Simulation summary

third transition state in the aqueous cleavage of the Ge-Si bond of GeH(OH)2-SiH3 (a cluster model of SiGe) by HF2⁻ with NH4⁺, 3 further explicit waters, etchant at 1 mol/L, its parts already together, associative path; at this point: 2 H transfers by ωB97M-V/SMD//B3LYP-D4 -> intrinsic atomic orbital partial charge on the central germanium atom 1.53 e, IAO charge on the leaving Si -0.10 e
otherwise clean AlAs(110), reaction AsH2C(CH3)3(g) + CH3* → AsHC(CH3)3* + CH4(g) (exchange with a surface group; the molecule's H atom bonds to the surface group's C atom, and the rest of the molecule stays on the surface) at a surface Al atom, a neighbouring As bears H, 1.36 nm² cell by transition-state theory on HSE06-D3(BJ)//r2SCAN+rVV10 (remark: not checked against measurements) -> log₁₀ of the first-order rate constant for reaction from the adsorbed state, in s⁻¹, at 400 °C 4.1, log₁₀ of the first-order rate constant for reaction from the adsorbed state, in s⁻¹, at 550 °C 5.6, log₁₀ of the first-order rate constant for reaction from the adsorbed state, in s⁻¹, at 700 °C 6.6
amorphous In2O3, O atom (bonded to 4 In; 3.84 Å from the defect) at an O vacancy holding one H (charge -1; as H on metal; the missing O was bonded to 3 In; nearest metals In at 1.7 Å, In at 1.9 Å, In at 2.2 Å, In at 3.3 Å and In at 3.7 Å) by r²SCAN (remark: not checked against measurements; a learned potential made the glass; the structure isn't a minimum in HSE06; it may ionize in a larger cell; metals trap two of the electrons, and in HSE06 such forms are almost never as stable as charge +1; without the cell's charged background, about 0.2 eV higher per unit of positive charge; with the core hole its sign may differ) -> initial-state O 1s binding energy relative to the average for oxygen in the defect-free film -0.12 eV, initial-state contribution to the O 1s binding energy shift, referenced to the same atom with no defect present -0.01 eV
O-vacancy defect near the interface of an amorphous ZrO2 film on amorphous SiO2, 2-coordinated site (all Si) in a-SiO2, 2.7 Å away from interface 2, EF at the top of the a-ZrO2 valence band, μ set by molecular O2 by HISS (remark: one site in one model; not checked against measurements) -> formation energy of the 0 charge state 6.22 eV
reaction Rh(acac)(cod)* → Rh(cod)* + acac* on Rh(211) precovered with 11.2 B per nm², 1.78 nm² cell, acac: acetylacetonate, cod: 1,5-cyclooctadiene by harmonic transition-state theory on r2SCAN+rVV10//rev-vdW-DF2 (remark: the same calculation in rev-vdW-DF2 missed its lab check on clean surfaces' barriers; the slab's lower magnetic state isn't used; may be too fast, as any rise to the separated fragments isn't counted) -> log10 of the reactive sticking probability at 300 °C 0.0
an O vacancy near the interface of monoclinic HfO2(001) on amorphous SiO2, 2.6 Å into the monoclinic HfO2 from interface 2, total charge +1, reaction: H in the O vacancy → the vacancy + H on a nearby anion by HSE06 (remark: one path at one site in one model; not checked against measurements) -> energy barrier from the initial state to the transition state 3.42 eV, reverse reaction barrier 0.42 eV, total-energy change from initial to final state 3.00 eV
alpha-quartz SiO2 (P3221), F on O's site next to interstitial H, net spin 1 μB at charge +1 and 0 μB at charge 0 by r²SCAN (remark: one charge is never the lowest (negative U); this method missed its lab check) -> charge-state transition level (+/0) referenced to the VBM 0.43 eV, charge-state transition level (+/0) under the CBM 6.17 eV
Ni60Al15N25 with an amorphous structure, melt-quench structure, FM start, frozen ions, spin-up and spin-down conductivities added by r2SCAN + Kubo-Greenwood on PBEsol geometries (remark: the same calculation in PBEsol missed its lab check on glasses; spin mixing could raise it; some light atoms bonded to each other; this functional tends to overestimate metals' moments; a learned potential made the glass) -> residual electrical resistivity 227 μΩ-cm
β-silicon nitride, C–C defect pair (CN–CN), energetically preferred configuration in each charge state by HSE06 (remark: the pair may not be bound; not checked against measurements) -> ΔEf (q = -2, EF = E_VBM) at a hydrostatic volume change ΔV/V0 = -1.5% 184 meV, ΔEf (q = -2, EF = E_VBM) at a hydrostatic volume change ΔV/V0 = +1.5% -184 meV, ΔE_form (-2% biaxial strain, (001) plane, q = -2, EF at VBM) 234 meV, ΔE_form (+2% biaxial strain, (001) plane, q = -2, EF at VBM) -268 meV, formation enthalpy change of the defect in charge state -2 with uniaxial loading along [100] to -1% strain, preferred orientation, Fermi energy at the valence-band edge -84 meV, formation enthalpy change of the defect in charge state -2 with uniaxial loading along [100] to +1% strain, preferred orientation, Fermi energy at the valence-band edge -102 meV
non-crystalline In–Ga–Zn oxide with [In]:[Ga]:[Zn] = 2:3:1, Ga atom (bonded to 4 O at 1.80 to 1.90 Å), quenched structure 6, no defects by r2SCAN with semicore states (remark: such values missed their lab check; a learned potential made the glass) -> C_Q (e²qQ/h) of ⁷¹Ga 29.4 MHz
NH3-aided aqueous reaction of water with the SiGe model cluster Ge(OH)3-SiH3 that breaks the Ge–Si bond, 3 additional explicit H₂O, etchant at 1 mol L⁻¹, associative reaction path by LC-ωPBE-D3(BJ)/SMD//B3LYP-D4 (remark: this method missed its lab check; the change with temperature is unreliable; ωB97M-V's barriers for Ge and SiGe are far above those from measured etch rates) -> log10 of the per-bond transition state theory rate in s⁻¹ at 80 °C in 1 M etchant -7.8
non-crystalline In–Ga–Zn oxide with [In]:[Ga]:[Zn] = 2:1:3, In atom (with a share of the trapped electrons; neighbours O at 2.16, 2.18, 2.23 and 2.39 Å; nearest metal Zn at 2.67 Å; 2.56 Å from the defect) at an O vacancy holding one H (charge -1; as H on metal; the missing O was bonded to 3 In; nearest metals In at 2.1 Å, In at 2.6 Å, In at 2.6 Å, Ga at 2.6 Å and Ga at 3.1 Å) by r2SCAN ΔSCF (remark: not checked against measurements; a learned potential made the glass; the structure isn't a minimum in HSE06; it may ionize in a larger cell; metals trap two of the electrons, and in HSE06 such forms are almost never as stable as charge +1; without the cell's charged background, about 0.2 eV higher per unit of positive charge) -> In 3d core-level binding energy shift relative to the In average in the defect-free film -0.92 eV
non-crystalline In–Ga–Zn oxide with [In]:[Ga]:[Zn] = 5:1:3, O atom (bonded to 2 In and 2 Zn; 3.07 Å from the defect) at an O vacancy holding one H (charge +1; as H on metal; the missing O was bonded to 3 In and 1 Zn; nearest metals Zn at 1.9 Å, In at 2.1 Å, In at 2.2 Å, In at 2.8 Å and Zn at 3.0 Å) by HSE06 on r2SCAN geometries (remark: such values missed their lab check; a learned potential made the glass) -> ¹⁷O NMR quadrupolar coupling parameter C_Q 2.17 MHz
a parallel bilayer of GaSe midway between AbbA BccB and AbbA CaaC stacking, at -2% biaxial strain, sites lettered from the bottom, anions in capitals by r2SCAN+rVV10 (remark: not checked against measurements) -> ΔE vs. AbbA BccB stacking 12.21 meV per unit cell, vdW gap d_vdW (atomic plane to atomic plane) 3.446 angstrom
the first intermediate in the aqueous cleavage of the Si-N bond of Si(OSiH3)(NH2)2-NHSiH3 (a cluster model of silicon oxynitride) by H2PO4⁻, 3 further explicit waters, etchant at 1 mol/L, associative path; at this point: adduct by B3LYP-D4/C-PCM -> Si–N distance to the leaving group 1.733 angstrom
germanium-doped Hf0.75Zr0.25O2 in the polar Pca2_1 phase, Ge on 3.12% of cation sites, stress-free boundary conditions, one quasirandom Hf23Zr8GeO64 simulation cell, whole-cell polarization switching that swaps polar and spacer layers by r2SCAN+rVV10 (remark: not checked against measurements) -> energy difference between the reversed and initial states at fixed dopant positions -1.4 meV per formula unit, c-axis spontaneous polarization, half the polarization change on switching 49.7 μC/cm²
melt-quenched amorphous InGaZnO4 (quench rate 270 K/ps), Zn atom (neighbours O at 1.91 and 1.94 Å; H at 1.55 Å; nearest metal Zn at 2.95 Å; 1.55 Å from the defect) at an O vacancy with one H 2.1 Å away (charge -1; as H on metal; the missing O was bonded to 1 Ga and 3 Zn; the metals nearest to the vacant site are Ga at 1.7 Å, Zn at 1.8 Å, Zn at 2.0 Å, Zn at 2.6 Å and Zn at 2.7 Å) by r²SCAN (remark: not checked against measurements; a learned potential made the glass; it may ionize in a larger cell; metals trap two of the electrons, and in HSE06 such forms are almost never as stable as charge +1; includes a lasting rearrangement of the glass; without the cell's charged background, about 0.2 eV higher per unit of positive charge; with the core hole its sign may differ) -> initial-state Zn 1s binding energy relative to the average for zinc in the defect-free film 0.56 eV, initial-state contribution to the Zn 1s binding energy shift, referenced to the same atom with no defect present 0.46 eV
the aqueous cleavage of the Si-O bond of Si(OSiH3)2F-OSiH3 (a cluster model of SiO2) by H3PO4 with H3O⁺, 3 further explicit waters, etchant at 1 mol/L, its parts already together, associative path by ωB97M-V/SMD//B3LYP-D4 (remark: this method missed its lab check; the change with temperature is unreliable) -> largest free energy barrier at 80 °C measured from the reactants or any preceding minimum 81.6 kJ mol⁻¹, base-10 logarithm of the per-bond Eyring rate in s⁻¹ at 80 °C and a pre-associated etchant concentration of 1 mol L⁻¹ 0.8, largest free energy barrier at 160 °C measured from the reactants or any preceding minimum 99.7 kJ mol⁻¹, base-10 logarithm of the per-bond Eyring rate in s⁻¹ at 160 °C and a pre-associated etchant concentration of 1 mol L⁻¹ 0.9
HZO (HfZrO4) (#7), substitutional Ti impurity at the Hf site (TiHf), total magnetic moment 1 μB for q = -1 and 2 μB for q = -2 by HISS (remark: such values missed their lab check) -> ΔE_rel at q = -1, initial geometry q = -2 1.08 eV, Huang–Rhys factor in charge state -1, starting from the geometry of charge state -2 17, effective phonon energy ħΩ in charge state -1, along the -1/-2 configuration coordinate 57 meV, ΔE_rel at q = -2, initial geometry q = -1 1.03 eV, Huang–Rhys factor in charge state -2, starting from the geometry of charge state -1 18, effective phonon energy ħΩ in charge state -2, along the -1/-2 configuration coordinate 53 meV
bare rutile TiO2(110), ordered monolayer of the thiol C2H6S (R-SH → RS* + H*, R = ethyl, H* on a surface anion), 5.23 molecules per nm², 2 per cell by r2SCAN+rVV10 on rev-vdW-DF2 geometries (remark: this kind of calculation missed its lab check; sensitive to the slab's thickness; such changes were mostly too negative; not every molecule is bonded to the surface; protons moved, so the layer isn't quite the equation's product) -> ΔWF upon coating (vacuum-level offset, band bending not included) -0.18 eV
step HCOOH* → CHOH* + O* on DMBD-precovered Ru(10-15) (1.2 DMBD/nm²), 1.69 nm² cell, dmbd: 2,3-dimethylbutadiene by rev-vdW-DF2 (remark: this method missed its lab check on clean surfaces' barriers) -> reverse activation barrier from the separately adsorbed products 1.51 eV
substitutional yttrium on an tungsten site in a-WSi2, average over sites by r²SCAN (remark: a learned potential made the glass) -> atoms-in-molecules (AIM) charge on Y 1.51 e, Bader volume of Y 13.5 Å^3, atomic magnetic moment of Y 0 μ_B, distance between Y and the closest atom 2.71 angstrom
hydroxylated ZnO(10-10) surface of wurtzite with 3.0 terminal OH, 3.0 bridging OH and 3.0 H2O molecules per nm², surface O atom (bonded to Zn, and to Ta of the adsorbate; accepting an H bond from O; level with the adsorbate-free surface's top heavy atom) beside the adsorbed product of the step O-H* + Ta(NMe2)5 → O-Ta(NMe2)4* + HNMe2, at a coverage of 0.75/nm² by PBEsol ΔSCF on r2SCAN+rVV10 geometries (remark: its lab check passed, but had no case like this; the product may have lower forms) -> O 1s BE (vs. E_vac of the adsorbate-free surface, one-point calibration to experiment) 534.88 eV, O 1s binding energy shift relative to the substrate peak -0.16 eV
zinc-blende indium(III) phosphide, Be–N defect pair (BeIn–NP), charge +2, Cs symmetry, local vibrational mode: the 2nd highest of 9 found about its light atoms by HSE06 at r2SCAN's lattice -> harmonic vibrational frequency (64-site supercell, single k-point) 763 1/cm